Calculated properties

beta-Si$_3$N$_4$, carbon–carbon defect pair (C$_{\mathrm{Si}}$–C$_{\mathrm{Si}}$), charge +1, Cs symmetry, local vibrational mode: the 3rd highest of 5, in a phonon gap / DFT (r2SCAN) (remark: its lab check passed, but had no case like this) / harmonic wavenumber: 804 cm-1 / harmonic wavenumber (¹³C in place of ¹²C at both of the defect's C): 799 cm-1